First-principles data

In the lab, Mn1 Se1 (Fm-3m) shows a formation enthalpy of -178 kJ/mol. According to r²SCAN, Mn1 Se1 [P3̄m1] has a heat of formation of -0.90 eV per atom.
At the r²SCAN level, Bi1 F6 Pb1 Tl1 [P3] shows a heat of formation of -2.44 eV per atom.